DFT results

DFT-LDA gives the WCoP(010) surface [Pnma] (7.5 Å film) an average DOS within approximately ±0.2 eV of the Fermi level of 0.990 states/eV per atom. r2SCAN+rVV10 predicts that the D0a Ni3Nb(100) surface (4.2 Å film) has an average DOS within approximately ±0.2 eV of the Fermi level of 0.801 states/eV per atom. revPBE predicts that the BeGeAs2(11-20) surface [R3m] (5.7 Å film) (remark: doubtful) has an average DOS within approximately ±0.2 eV of the Fermi level of 0.268 states/eV per atom. rev-vdW-DF2 gives Ge2C3 [R3m] an average DOS within approximately ±0.2 eV of the Fermi level of 0.130 states/eV per atom. DFT (PBEsol) predicts that the (110) surface of TeSe [P4/mmm] (11.5 Å film) (remark: doubtful) has an average DOS within approximately ±0.2 eV of the Fermi level of 0.592 states/eV per atom. RPBE predicts that the CoRuV2Si2(100) surface [Pmn2_1] (3.7 Å film) has an average DOS within approximately ±0.2 eV of the Fermi level of 1.018 states/eV per atom. DFT-LDA predicts that a slab model of the (100) surface of Al3Ta (about 8 Å thick, with In for the outermost Al) has an average DOS within approximately ±0.2 eV of the Fermi level of 0.649 states/eV per atom. r2SCAN meta-GGA predicts that the (001) surface of RhGe [Pnma] (9.7 Å film) has an average DOS within approximately ±0.2 eV of the Fermi level of 0.489 states/eV per atom. DFT (PBE) gives the InP(10-10) surface [P6_3/mmc] (10.1 Å film) an average DOS within approximately ±0.2 eV of the Fermi level of 0.485 states/eV per atom. DFT-LDA predicts that a slab model of the (001) surface of Au2Nb3 (about 8 Å thick) has an average DOS within approximately ±0.2 eV of the Fermi level of 1.122 states/eV per atom. DFT-LDA predicts that the ordered In0.5Ga0.5Sb(010) surface [Cm] (11.4 Å film) has an average DOS within approximately ±0.2 eV of the Fermi level of 0.413 states/eV per atom. r2SCAN meta-GGA predicts that the Ba2N(11-20) surface [R-3m] (9.9 Å film) has an average DOS within approximately ±0.2 eV of the Fermi level of 0.405 states/eV per atom. DFT-LDA gives the Ni3Sn-type Mg0.75Cd0.25(10-11) surface (7.4 Å film) (remark: doubtful) an average DOS within approximately ±0.2 eV of the Fermi level of 0.405 states/eV per atom. DFT (PBE) gives the (100) surface of In3Cu5O4 [P2] (9.0 Å film) an average DOS within approximately ±0.2 eV of the Fermi level of 0.073 states/eV per atom. DFT (PBEsol) gives the Co3Fe(11-20) surface [P-6m2] (4.9 Å film) (remark: doubtful: the cells may differ in a second way, such as a distortion that only some of them made, so their differences needn't come from the stated change) an average DOS within approximately ±0.2 eV of the Fermi level of 1.195 states/eV per atom, a spin polarisation of the electronic states near the Fermi level of -66.22 % and a maximum local spin moment of 2.879 Bohr magnetons. r2SCAN meta-GGA predicts that the (010) surface of Ru3NiPt2Al6 [Cmmm] (12.8 Å film) (remark: doubtful) has an average DOS within approximately ±0.2 eV of the Fermi level of 0.326 states/eV per atom. DFT (PBE) gives a slab model of the (001) surface of Co (about 9 Å thick, with Cu for the outermost Co) an average DOS within approximately ±0.2 eV of the Fermi level of 0.986 states/eV per atom, a spin polarisation of the electronic states near the Fermi level of -67.41 % and a maximum local spin moment of 1.636 Bohr magnetons. DFT (PBEsol) predicts that the Co2Mn(0001) surface [P-3m1] (11.8 Å film) (remark: doubtful) has an average DOS within approximately ±0.2 eV of the Fermi level of 1.577 states/eV per atom. DFT (PBE) gives PtVSi [F-43m] an average DOS within approximately ±0.2 eV of the Fermi level of 0.716 states/eV per atom, a spin polarisation of the electronic states near the Fermi level of 98.91 % and a maximum local spin moment of 1.190 Bohr magnetons. r2SCAN meta-GGA predicts that Sn4Ir [Ccce] (remark: doubtful) has an average DOS within approximately ±0.2 eV of the Fermi level of 0.401 states/eV per atom. r2SCAN meta-GGA gives the Al(10-11) surface [R-3m] (5.8 Å film) an average DOS within approximately ±0.2 eV of the Fermi level of 0.173 states/eV per atom. DFT (PBE) gives Ti3CN2 [I4/mmm] an average DOS within approximately ±0.2 eV of the Fermi level of 0.344 states/eV per atom. PBE+D3(BJ) gives a sheet of SnMoS2Se2 [Cm] (1 layer) (remark: doubtful: the k-mesh, or the interpolation on it, may be too coarse) an average DOS within approximately ±0.2 eV of the Fermi level of 0.308 states/eV per atom. PW91 gives Hf3Sc [P6_3/mmc] an average DOS within approximately ±0.2 eV of the Fermi level of 0.738 states/eV per atom. DFT-LDA gives a sheet of FeS [P4/nmm] (5 layers) (remark: doubtful) an average DOS within approximately ±0.2 eV of the Fermi level of 0.531 states/eV per atom. DFT (PBE) gives a slab model of the (001) surface of TaC (about 9 Å thick, with Zr for the outermost Ta) an average DOS within approximately ±0.2 eV of the Fermi level of 0.241 states/eV per atom. DFT-LDA predicts that the (10-10) surface of Pt2Si [P-62m] (5.6 Å film) has an average DOS within approximately ±0.2 eV of the Fermi level of 0.393 states/eV per atom. DFT-LDA gives the MoP(10-10) surface [P6_3/mmc] (11.0 Å film) an average DOS within approximately ±0.2 eV of the Fermi level of 0.507 states/eV per atom. DFT (PBEsol) gives the (10-10) surface of HfSi [P63/mmc] (15.9 Å film) an average DOS within approximately ±0.2 eV of the Fermi level of 0.276 states/eV per atom. DFT (PBE) gives a slab model of the (010) surface of Al3Cu2 (about 9 Å thick ({331} on the underlying cubic axes), with Mg for the outermost Al) an average DOS within approximately ±0.2 eV of the Fermi level of 0.413 states/eV per atom. DFT (PBE) gives the Cu2Au(11-20) surface [P-3m1] (4.1 Å film) an average DOS within approximately ±0.2 eV of the Fermi level of 0.329 states/eV per atom. DFT (PBEsol) predicts that the face-centered cubic Ir(001) surface (17.3 Å film) has an average DOS within approximately ±0.2 eV of the Fermi level of 0.952 states/eV per atom.